First-principles data

At the r2SCAN level, orthorhombic K2SnS3 (Pnma, #62) shows a total magnetic moment per atom of 0.00 μB per atom. According to PBE, monoclinic MnFeCo2As2 (P21/m, #11) has a total magnetic moment per atom of 0.90 μB per atom. At the r2SCAN level, LiLuSi2N4 (I-4) shows a total magnetic moment per atom of 0.00 μB per atom. At the PBE level, rhombohedral RhRuS3 (R32, #155) shows a total magnetic moment per atom of 0.00 μB per atom. At the r2SCAN level, triclinic TlAgW2O8 (P-1, #2) shows a total magnetic moment per atom of 0.00 μB per atom. According to r2SCAN, rhombohedral Ce2N (R-3m, #166) has a total magnetic moment per atom of 0.00 μB per atom. At the r2SCAN level, YPdIn (P-62m) shows a total magnetic moment per atom of 0.00 μB per atom. According to r2SCAN+rVV10, trigonal Pb3Mg3HfO6(SO4)2 (P321, #150) has a total magnetic moment per atom of 0.00 μB per atom. At the HSE06 level, monoclinic BaSiN2 (C2/c, #15) shows a total magnetic moment per atom of 0.00 μB per atom. According to r2SCAN, monoclinic Lu2ZnMnO6 (P21/c, #14) has a total magnetic moment per atom of 0.30 μB per atom. According to r2SCAN+rVV10, GaAlTe3 (Cc) has a total magnetic moment per atom of 0.00 μB per atom. According to r2SCAN+U, orthorhombic GdMnGe2O7 (Cmme, #67) has a total magnetic moment per atom of 0.00 μB per atom.